First-principles data

- clean β-Si3N4(0001) surface, surface Si atom (bonded to 3 N, and to Cl of the adsorbate; 0.1 Å below the adsorbate-free surface's top heavy atom) beside the adsorbed product of the step SiCl3* → SiCl2* + Cl* (earlier: Si2Cl6 dissociates at its bond to SiCl3; SiCl3 = trichlorosilyl), adsorption density 0.67 nm⁻²: r2SCAN+rVV10 (remark: the surface is metastable, as it has a lower form; the product may have lower forms) shortest Si–N bond 1.61 angstrom, longest Si-N bond distance 1.81 angstrom, bond length between surface Si and adsorbate Cl 2.04 angstrom